1. BiSb$_{3}$Te$_{6}$ (R-3m, No. 166), single Bi ↔ Sb site swap, charge: 0: r²SCAN+rVV10 energy to exchange two nearby atoms -0.01 eV
2. Ba$_{3}$Fe$_{2}$O$_{6}$ (I4/mmm, No. 139), (101) face, FeO-terminated, with O beneath, from the bulk band edges: hybrid DFT (HSE06) electron affinity 2.08 eV